Calculated properties

Crystal & Case & Theory & Remark & Passivation reaction energy referenced to F2 molecules, with the Fermi level at mid-gap of amorphous InGaZnO4 (negative = exothermic) [eV] & Passivation reaction energy with HF as source and 1/2 H2 as by-product, EF at mid-gap of amorphous InGaZnO4 (negative if exothermic) [eV] \\
\hline
O vacancy with added F near the amorphous SiO2/amorphous InGaZnO4 interface & 2.2 Å into the amorphous InGaZnO4 from interface 2 & hybrid DFT (HSE06) & one site in one model; the defect moves or rebonds away from this site; an unsure charge correction; a lower structure may be missing; not checked against measurements & -2.60 & 0.31 \\